Computed values

formula; system; method; remark; result
bare Pnma-NiSi(010) (shortest cell edge along b); "Cl atom (in Cl2P; bonded to P, and to Ni of the surface) of reacted PCl3 (split into Cl2P (on Ni and Si) and Cl (on Si)), surface coverage 0.89 nm⁻²"; r²SCAN+rVV10; "the thin slab distorts; the surface is metastable, as it has a lower form; other products may be lower"; "bond distance R(Cl–P) 2.12 Å; Cl–Ni(surf) bond length 2.50 Å; vertical position with respect to the top non-H surface atom prior to adsorption 2.2 Å"
Cu₂O(100) with bridging OH at an areal density of 5.6/nm², standing in for copper's native oxide; "reaction [C2H3O2]* + HfCl4 → Cl* + [C2H3O2]HfCl3* at a full inhibitor layer of acetic acid (bound by AcOH + OH* → C2H3O2* + H2O; 5.6 per nm²), less one molecule per cell,, supercell area of 1.43 nm²"; optB88-vdW//r²SCAN+rVV10; not checked against measurements; energy of the adsorbed products relative to the separated reactants -1.16 eV